First-principles data

1. monoclinic Zr2I3Br (P21/m): r2SCAN+rVV10 magnetic moment per atom 0.00 μB/atom
2. rhombohedral NpPaO2F6 (R-3): r2SCAN (remark: the magnetic order is undecided) magnetic moment per atom 0.20 μB/atom